HSE06 on r2SCAN geometries run on amorphous In-Ga oxide (In:Ga = 2:1), In atom (bonded to 6 O; 3.36 Å from the defect) at an O vacancy (charge +2; the missing O was bonded to 2 In and 1 Ga; nearest metals Ga at 2.6 Å, In at 2.6 Å, In at 2.8 Å, In at 3.2 Å and In at 3.4 Å) (remark: such values missed their lab check, which had only other elements; a learned potential made the glass; includes a lasting rearrangement of the glass) finished: ¹¹⁵In C_Q = -271 MHz
HSE06 on r2SCAN geometries run on amorphous oxide of In and Zn in the atomic ratio 2:1, In atom (bonded to 6 O; to 5 O without the defect; 2.77 Å from the defect) at interstitial H (charge -1; as a hydroxyl; nearest metals Zn at 2.5 Å, Zn at 2.6 Å, In at 2.7 Å, In at 2.8 Å and In at 2.9 Å) (remark: such values missed their lab check, which had only other elements; a learned potential made the glass; metals trap two of the electrons, and in HSE06 such forms are almost never as stable as charge +1; includes a lasting rearrangement of the glass; the sign means little, as η is near 1) finished: ¹¹⁵In C_Q = -199 MHz